[r2SCAN] Al8SbAs7 in F-43m, Zr on Al's site, an ordered alloy, on the 16e site with 4 As neighbours at a mean 2.48 Å: d_min(Zr–As), q = +1 = 2.62 Å, zirconium displacement from the lattice site in the +1 charge state = 0.07 Å, d_min(Zr–As), q = 0 = 2.63 Å, zirconium displacement from the lattice site in the 0 charge state = 0.04 Å